First-principles data

| formula | space group | system | functional | remark | result |
|---|---|---|---|---|---|
| bare MgO(100) | - | surface O atom (bonded to 4 Mg, and to Al of the adsorbate; 0.3 Å above the adsorbate-free surface's top heavy atom) beside the adsorbed product of the step AlMe3 → AlMe2* + Me*, coverage 0.71 per nm² | r2SCAN ΔSCF on r2SCAN+rVV10 geometries | its lab check passed, but had no case like this; the product may have lower forms | O 1s binding energy (referenced to the vacuum level of the adsorbate-free surface, calibrated to one measured line) 534.46 eV; O 1s core-level shift with respect to the substrate line 0.59 eV; initial-state contribution to the substrate-referenced oxygen 1s binding-energy shift 0.85 eV; final-state relaxation term in BE(O 1s) − BE(substrate O 1s) -0.26 eV |
| the reaction SiF2N(CH3)2* → SiFN(CH3)2* + F* on Si-terminated Mo5Si3(110) | - | - | harmonic transition-state theory on optB88-vdW//rev-vdW-DF2 | the same calculation in rev-vdW-DF2 missed its lab check on barriers | log10 of the forward rate constant in s⁻¹ at 200 °C 5.2; log10 of the forward rate constant in s⁻¹ at 300 °C 6.8; log10 of the forward rate constant in s⁻¹ at 400 °C 7.9; log10(k_rev/s⁻¹) at 300 °C, per site at unit coverages 9.0 |
| (101)-oriented alpha-cristobalite SiO₂ with 4.9 Q3 Si-OH surface sites per nm² | - | band of the O-H stretch of OH bonded to Hf (the lower in wavenumber of 2 such; one mode per cell) at the reacting site after the step Hf-O-H* + SiMe3(NMe2) → Hf-O-SiMe3* + HNMe2 (earlier: HfCl4 binds at O-H and loses Cl as HCl, then H2O replaces the grafted group's Cl with OH, releasing HCl (three times)), in-plane cell area of 1.6 nm² | PBEsol | such values missed their lab check in r2SCAN+rVV10; another conformer than in r2SCAN+rVV10; the product may have lower forms | ν̃_harm 3712 cm-1 |
| homogeneous gas reaction SiCl₄ + GeH₂ → GeH₂ClSiCl₃ (bond insertion) | - | - | ωB97X-D3(BJ) | - | ΔS‡ (298 K, 1 bar, singlet path, vs. separated reactants) -147.2 J/(mol K); ZPVE term in the enthalpy barrier for the singlet channel with respect to infinitely separated reactants 8.3 kJ/mol |
| RhAl | Pm-3m | Ca migration by the vacancy mechanism, on Al's site, paired with a vacancy of Al | r²SCAN | - | QB(Ca, TS) from Bader charge analysis 1.20 e; Ca magnetic moment at the saddle point 0 μB; transition-state relaxation volume 10.7 Å3; shortest Ca–Rh separation in the transition-state geometry 2.65 Å; shortest Ca–Al separation in the transition-state geometry 3.00 Å |
| gas-phase reaction Ru(C2H5)Cp(CO)2 + C6H5OH → Ru(OC6H5)Cp(CO)2 + C2H6 | - | second reactant: a molecular model of a phenolic hydroxyl; surface modeled: an oxidised carbon mask, or a resist | transition-state theory with Eckart tunneling on ωB97M-V//ωB97X-D3(BJ) | not checked against measurements | log10 rate constant (cm3 molecule-1 s-1, 100 °C, high-P limit) -34.7; log10 rate constant (cm3 molecule-1 s-1, 200 °C, high-P limit) -30.8; log10 rate constant (cm3 molecule-1 s-1, 300 °C, high-P limit) -28.2; log10 rate constant (cm3 molecule-1 s-1, 400 °C, high-P limit) -26.3 |
| reaction Ir(EtCp)(chd)* → Ir(EtCp)* + chd* on Ir(211) precovered with 7.7 NH per nm² | - | 1.82 nm² cell, chd: 1,3-cyclohexadiene | RPBE//rev-vdW-DF2 | an adsorbate's ring lies on the surface, and has nearly left its metal; the barrier may be too high, as the path starts above the reactants' lowest state; the reactant is unbound in this method, so this means little | activation energy (Ea) relative to the adsorbed reactant state 1.03 eV |
| cubic nickel | Fm3̄m | [011]-oriented step edge on the (100) face, vicinal model: unreconstructed (7 1̄ 1), single-height steps, terrace width = 8.6 Å | LDA on rescaled PBEsol geometries | such dipoles came out smaller than the few measured ones | step-edge dipole p_step per unit cell along the step (positive if the work function drops) 0.069 D |
| alpha-quartz GeO2 | P3121 | vanadium (V, which isn't a vacancy) on Ge's site | HSE06 | - | minimum V–O interatomic distance in charge state +1 1.69 Å; V dopant offset from the lattice site at q = +1 0.00 Å; minimum V–O interatomic distance in charge state 0 1.77 Å; V dopant offset from the lattice site at q = 0 0.02 Å; minimum V–O interatomic distance in charge state -1 1.87 Å; V dopant offset from the lattice site at q = -1 0.06 Å |
| hexagonal gallium nitride | - | Sc at the Ga position paired with As at the N position (ScGa–AsN), charge +2, spin 1, about Cs symmetry, nucleus: Ga with 4 N at 1.95 to 1.96 Å, 3.51 Å from the atom with the most spin | DD-PBE0 on HSE06 geometries | - | ⁶⁹Ga quadrupolar coupling constant CQ -2.50 MHz; spin density integrated over the atom's Voronoi cell -0.001 electrons |
| Ge on one top-plane Si site of the Si-terminated C49-TiSi₂(021) surface | - | a<c<b cell choice | BEEF-vdW on rescaled rev-vdW-DF2 geometries | the same calculation in rev-vdW-DF2 missed its lab check on pure metals; the real surface would probably be partly covered by its own adatoms | Ge_Si defect formation energy with chemical potentials from solid Ge and solid Si -0.31 eV; E_segr from a like site at 5.4 Å depth to this site (negative if exothermic) -0.69 eV |
| diamond-cubic germanium | - | substitutional N paired with substitutional Ga (NGe–GaGe), at the measured lattice, charge -1, spin 1/2, about C3v symmetry, nucleus: Ge with 4 Ge at 2.45 to 2.47 Å, 6.36 Å from the atom with the most spin, mean of 6 alike | DD-PBE0 on HSE06 geometries | the cell is far too small for this state; sensitive to the k-mesh | spin density integrated over the atom's Voronoi cell 0.012 electrons |
| decomposition of Ta(CH₃)₃Cl₂* to Ta(CH₂)(CH₃)₂Cl₂* + H* over silicon-terminated TaSi₂(101̄2) with preadsorbed iodine (6.5 atoms/nm²) | - | in-plane cell area 1.53 nm² | harmonic transition-state theory on RPBE//rev-vdW-DF2 | the surface itself rearranges; an adsorbed state may be short-lived; the layer rearranges into a higher form than its reference, and a lower one may exist; the search may have missed a lower arrangement of the layer; may be too fast, as any rise to the separated fragments isn't counted; the reactant is unbound in this method, so this means little | log10 of the forward rate constant in s⁻¹ at 200 °C -27.2; log10 of the forward rate constant in s⁻¹ at 300 °C -20.6; log10 of the forward rate constant in s⁻¹ at 400 °C -16.0 |
| H-covered 3C-SiC(001)-2×1 | - | reaction SiH3(g) + H* → SiH4(g) (abstraction by a radical) at a surface Si atom, 1.52 nm² cell | transition-state theory on RPBE//r2SCAN+rVV10 | r2SCAN+rVV10 missed its lab check on barriers; a barrierless path may exist | common logarithm of the barrier-crossing frequency per free site, in s⁻¹, from the gas at 1 Torr and 1100 °C 3.7; common logarithm of the barrier-crossing frequency per free site, in s⁻¹, from the gas at 1 Torr and 1350 °C 3.9; common logarithm of the barrier-crossing frequency per free site, in s⁻¹, from the gas at 1 Torr and 1600 °C 4.1 |
| tetragonal P4mm PbZr₀.₅Ti₀.₅O₃(001) ferroelectric capacitor with Rh(001) electrodes under short-circuit boundary conditions | - | 16 cation planes thick, ending in (Zr,Ti)O2 below and PbO above, ordered alloy, fcc Rh strained to fit the film, single domain | PBEsol on r2SCAN+rVV10 geometries | not checked against measurements; the electrode is strained by up to 6.0%; an interface reacted | polarisation-induced change in mean electron barrier Δφn (both interfaces, up state minus down state) 0.34 eV; energy per unit area for upward polarization relative to downward -0.72 J m⁻² |
| gas-phase dissociative ionization e⁻ + CuF(hfac) → Cu(hfac)⁺ + F + 2 e⁻ | - | hfac: hexafluoroacetylacetonato | ωB97M-V//ωB97X-D3(BJ) | not checked against measurements | Eth (thermochemical, 0 K) 12.54 eV |
| bare anatase-phase TiO₂ (101) substrate | - | surface Ti atom (bonded to 5 O, and to Cl of the adsorbate; 0.8 Å below the adsorbate-free surface's top heavy atom) beside reacted SiH2Cl2 (split into ClH2Si (on O and Ti) and Cl (on Ti)), adsorbed at an areal density of 0.86/nm² | HSE06 ΔSCF on r2SCAN+rVV10 geometries | its lab check passed, but had no case like this; other products may be lower; less sure for a transition metal in a compound | Ti 2p3/2 core-level shift with respect to the substrate line -0.16 eV |
| α-Al₂O₃(0001) (hydroxylated, bridging OH: 15.3 nm⁻²) | - | band of the Al-O stretch of OH bonded to two Al (4 modes per cell) at the reacting site after the step O-H* + MoOCl4 → O-MoOCl3* + HCl, in-plane cell area of 1.4 nm² | PBEsol | the product may have lower forms | average length of the stretching bonds 1.808 Å |
| MoO₂I₂* dissociation to MoOI₂* + O* on CH₃/Mo(321) with 7.2 CH₃ species/nm² | - | in-plane cell area 1.11 nm² | harmonic transition-state theory on RPBE//rev-vdW-DF2 | the layer rearranges into a higher form than its reference, and a lower one may exist; the saddle has no imaginary mode on a rigid slab; the search may have missed a lower arrangement of the layer; may be too fast, as any rise to the separated fragments isn't counted | log10 of the forward rate constant in s⁻¹ at 200 °C 4.8; log10 of the forward rate constant in s⁻¹ at 300 °C 6.1; log10 of the forward rate constant in s⁻¹ at 400 °C 7.1 |
| amorphous In-Zn mixed oxide with a molar In-to-Zn ratio of 1:5 | - | O atom (neighbours Zn at 1.91 Å (which has 4 O), Zn at 1.93 Å (4 O), In at 2.02 Å (5 O)), defect-free, melt-quenched sample 6 | LAK ΔSCF on r2SCAN geometries | not checked against measurements; a learned potential made the glass | O 1s core-level binding energy shift relative to the O average in the defect-free film -0.56 eV |
| cubic zirconium nitride | Fm3̄m | [11̄0] shear on (110) at fixed hydrostatic p = 4 GPa, other σij relaxed, σ and ε taken with respect to the unsheared state at p | r²SCAN | - | relative volume change at 1.4% shear strain 0.0 %; relative volume change at 3.5% shear strain 0.2 %; relative volume change at 7% shear strain 0.8 %; relative volume change at 10.5% shear strain 1.7 % |
| wurtzite AlN | P63mc | Ge on Al's site next to O on N's site, charge -2, atom: Al with 1 O at 1.78 Å and 3 N at 1.88 Å, 1.8 Å from the defect | r2SCAN ΔSCF | such values missed their lab check, which had only other elements | Al 2p XPS chemical shift relative to the defect-free host -0.41 eV; initial-state term of ΔEB(Al 2p) (defective minus perfect crystal) -0.48 eV; ΔEB(Al 2p) due to final-state effects (vs. the pristine host) 0.07 eV |
| amorphous In-Ga-Zn oxide (In:Ga:Zn = 2:1:3) | - | O atom (bonded to 4 Zn; 3.82 Å from the defect) at interstitial H (charge -1; as a hydroxyl; nearest metals Zn at 2.5 Å, Ga at 2.7 Å, Zn at 2.7 Å, In at 2.9 Å and In at 2.9 Å) | r²SCAN | not checked against measurements; a learned potential made the glass; it may ionize in a larger cell; metals trap two of the electrons, and in HSE06 such forms are almost never as stable as charge +1; includes a lasting rearrangement of the glass; without the cell's charged background, about 0.2 eV higher per unit of positive charge; with the core hole its sign may differ | initial-state contribution to the O 1s binding energy shift from the average over O atoms in the defect-free film 0.04 eV; initial-state oxygen 1s core-electron binding energy minus that of the same atom without the defect 0.35 eV |
| gas-phase oxidative addition CuCp + CH3CH2I → Cu(C2H5)CpI | - | - | r2SCAN-D4//ωB97X-D3(BJ) | the same calculation in ωB97M-V missed its lab check on activation energies; backside and radical paths weren't searched | enthalpic barrier at 298 K from infinitely separated reactants along the singlet reaction path -93.5 kJ/mol |